[r²SCAN] WReB4 (P-6m2): ΔE_f = -0.40 eV/atom
[r²SCAN] Zn₃InN₃ (zinc indium nitride) (I4₁/amd): net magnetic moment μ = 0.00 μB/atom
[r²SCAN] Ba₄IrO₆(O₂) (C2/m): net magnetic moment μ = 0.00 μB/atom
[r²SCAN] Rb₂SrBeH₆ (rubidium strontium beryllium hydride) (Pmc2₁): ΔE_f = -0.41 eV/atom